Formula, System, Functional, Remark, Reaction energy for uptake of the ligand [eV]
α-Al2O3(0001) slab with a fluorinated surface holding 15.3 F per nm², "reaction Al(hfac)* + F* + Hhfac(g) → Al(hfac)2* + HF(g) at a top Al atom (originally bonded to 3 O and 3 F), 1.37 nm² surface cell", ωB97M-V//r²SCAN+rVV10, not checked against measurements; a state may be metastable, 0.29
chlorine-terminated m-HfO2(-111) with a Cl surface density of 9.2 nm⁻², "reaction Hf* + Cl* + Hacac(g) → Hf(acac)* + HCl(g) at a top Hf atom (originally bonded to 4 O and 3 Cl), 1.31 nm² surface cell", rev-vdW-DF2//r²SCAN+rVV10, not checked against measurements; includes the strain of a crowded layer; may include a rearrangement of the surface, -1.37